First-principles data

tetragonal LiGaSe₂ (lithium gallium selenide) in P-4m2, no. 115 was studied in PBEsol (remark: without LO-TO splitting), where its ω_max(Γ) equals 377 cm⁻¹. Within HSE06, NaCaP in P-62m is found to have a calculated Eg of 2.06 eV. Sr2CuInO3S in P4/nmm (+1.6% biaxial strain in the (001) plane) was studied in r2SCAN+D3(BJ)-ATM, where its total energy per atom referenced to zero strain equals 4.737 meV/atom and its mean in-plane stress σ∥ (positive = tensile) equals 2.896 GPa. orthorhombic InSc₂N₃ in Immm, no. 71 ((010) biaxial strain, ε = -1.6%) was studied in r2SCAN (remark: without LO-TO splitting), where its ω_max(Γ) equals 595 cm⁻¹. monoclinic PdRb₂AsP in P2₁/m, no. 11 was studied in r2SCAN, where its lowest optical phonon frequency at Γ (imaginary shown as negative) equals 47.91 cm⁻¹. Pb2AlTaO6 in Fm-3m (-3% biaxial strain in the (001) plane, other dimensions held) was studied in OFR2, where its total energy per atom referenced to zero strain equals 33.49 meV/atom and its mean in-plane stress σ∥ (positive = tensile) equals -15.88 GPa. orthorhombic TlCo₃Mn₂ in Cmmm, no. 65 was studied in r2SCAN, where its enthalpy of formation equals 0.15 eV per atom. Within rMS-RPBEl, trigonal MoAl₂SrBa₂O₉ in P-3m1, no. 164 is found to have a cell volume per atom of 12.3 Å3/atom. orthorhombic AgYS₂ in P2₁2₁2₁, no. 19 (lattice fixed to that of YAgSe₂) was studied in HSE06 (remark: doubtful), where its calculated Eg (direct) equals 3.206 eV. monoclinic AlGaCaSe₂S₂ in P2₁, no. 4 ((010) biaxial strain, ε∥ = +1.6%, ε⊥ = 0) was studied in r2SCAN (remark: doubtful: two programs disagree under PBEsol), where its shortest bond length from Ga to its first coordination sphere equals 2.282 Å. orthorhombic CuLiSc₄ in Cmmm, no. 65 was studied in PET-OMat-S (machine-learned potential), where its lowest optical phonon frequency at Γ (imaginary shown as negative) equals 97.87 cm⁻¹. Within OFR2, tetragonal ZnAu₂TiLa in I-4m2, no. 119 is found to have an enthalpy of formation of -0.52 eV per atom.